1. AlMoWTi (F-43m, #216): r²SCAN+SOC N(E) within ~0.2 eV of EF 1.037 states/eV per atom, ⟨vF⟩ 2.447 10⁵ m/s
2. Ca2SrBa3 (P4/mmm, #123): vdW-DF3-opt2 N(E) within ~0.2 eV of EF 1.661 states/eV per atom
3. Pt3CaP(1 0 0) (I4mm, #107), 8.0 Å film: HSEsol+SOC N(E) within ~0.2 eV of EF 0.316 states/eV per atom
4. V3Te2 (I4/mmm), sheet, 3 layers: r²SCAN+rVV10 N(E) within ~0.2 eV of EF 0.704 states/eV per atom
5. Ga4NiRh2La(10-10) (R-3m, #166), 6.0 Å film: BEEF-vdW N(E) within ~0.2 eV of EF 0.748 states/eV per atom
6. Mo6Ti(1 0 0) (Fmmm, #69), 6.3 Å film: r²SCAN+SOC (remark: doubtful) N(E) within ~0.2 eV of EF 1.109 states/eV per atom
7. TiTaNbMo6 (Fmm2), (110) surface, 8.6 Å film: r²SCAN+SOC N(E) within ~0.2 eV of EF 0.806 states/eV per atom
8. ZrGe (Cmcm, #63): HSEsol+SOC N(E) within ~0.2 eV of EF 0.276 states/eV per atom, ⟨vF⟩ 4.347 10⁵ m/s
9. Zn2AuLa3, (110)-oriented film, about 8 Å thick: GGA-PBEsol N(E) within ~0.2 eV of EF 1.110 states/eV per atom
10. michenerite (BiPdTe), (0 0 1) surface, 10.0 Å film: optB88-vdW N(E) within ~0.2 eV of EF 0.452 states/eV per atom
11. Hf4SbAsP2(11-20) (P-6m2, #187), 3.7 Å film: r²SCAN N(E) within ~0.2 eV of EF 0.465 states/eV per atom
12. Pd5Pt2(0 0 1) (C2/m, #12), 12.2 Å film: GGA-PBEsol N(E) within ~0.2 eV of EF 1.937 states/eV per atom
13. SrAu2ZnSn (I-4m2), (100) surface, 4.4 Å film: LDA N(E) within ~0.2 eV of EF 0.707 states/eV per atom
14. SnZnRh4Sc2(10-10) (R-3m, #166), 6.4 Å film: vdW-DF N(E) within ~0.2 eV of EF 0.491 states/eV per atom
15. InCu2Pt3(0 1 0) (Cmmm, #65), 12.1 Å film: HSE N(E) within ~0.2 eV of EF 0.272 states/eV per atom
16. PdLaGe2, (001)-oriented film, about 9 Å thick, with Y for the outermost La: HSE N(E) within ~0.2 eV of EF 0.363 states/eV per atom
17. Ti3Sb (I4/mcm), (101) surface, 9.3 Å film: HISS N(E) within ~0.2 eV of EF 0.521 states/eV per atom
18. Fe3W (Pm-3m, #221): LDA N(E) within ~0.2 eV of EF 1.364 states/eV per atom, ⟨vF⟩ 2.794 10⁵ m/s, largest single-site spin moment (m_max) 0.000 μ_B, spin polarisation near the Fermi level -33.35 %
19. TiSn2TaS8 (P2/m), sheet, 2 layers: rVV10 (remark: doubtful: the cells may differ in a second way, such as a distortion that only some of them made, so their differences needn't come from the stated change) N(E) within ~0.2 eV of EF 0.188 states/eV per atom
20. Zn2AgPd8, (010)-oriented film, about 10 Å thick (on the ordered crystal's own axes): HSE N(E) within ~0.2 eV of EF 0.587 states/eV per atom
21. Pd6SiSb2(10-10) (P-62m, #189), 18.1 Å film: r²SCAN+SOC N(E) within ~0.2 eV of EF 0.312 states/eV per atom
22. AuMgSb(1 1 0) (F-43m, #216), 9.1 Å film: GGA-PBEsol N(E) within ~0.2 eV of EF 0.187 states/eV per atom
23. Au6MgBa2Si (R-3m, #166): r²SCAN (remark: doubtful) N(E) within ~0.2 eV of EF 0.342 states/eV per atom
24. IrFeRuSi (F-43m, #216): r²SCAN+rVV10 N(E) within ~0.2 eV of EF 0.529 states/eV per atom, ⟨vF⟩ 2.762 10⁵ m/s, spin polarisation near the Fermi level -65.21 %, largest single-site spin moment (m_max) 3.330 μ_B
25. InFeZr2(1 1 0) (P4/mmm, #123), 11.1 Å film: GGA-PBEsol N(E) within ~0.2 eV of EF 0.774 states/eV per atom, largest single-site spin moment (m_max) 0.000 μ_B
26. Fe3Si4(0 1 0) (C2/m, #12), 7.2 Å film: HSE N(E) within ~0.2 eV of EF 0.304 states/eV per atom, spin polarisation near the Fermi level -14.97 %, largest single-site spin moment (m_max) 2.905 μ_B
27. Ti3MoCu2 (P4/mmm), (101) surface, 11.8 Å film: HSE (remark: doubtful: the k-mesh, or the interpolation on it, may be too coarse) N(E) within ~0.2 eV of EF 0.685 states/eV per atom
28. GaZn4Ca5(1 1 0) (P4/mmm, #123), 10.2 Å film: HSE N(E) within ~0.2 eV of EF 0.520 states/eV per atom
29. W3Ti2, (0001)-oriented film, about 9 Å thick ({111} on the underlying cubic axes), with Ta for the outermost Ti: LDA N(E) within ~0.2 eV of EF 0.743 states/eV per atom
30. Zr2SSeTe2 (Pm, #6), 2D sheet, 1 layer: r²SCAN+rVV10+SOC N(E) within ~0.2 eV of EF 0.151 states/eV per atom
31. AuCaSr2(0 1 0) (Pnma, #62), 10.3 Å film: GGA-PBEsol N(E) within ~0.2 eV of EF 0.933 states/eV per atom
32. Y3Te2Se(1 1 0) (I4/mmm, #139), 11.8 Å film: r²SCAN N(E) within ~0.2 eV of EF 0.486 states/eV per atom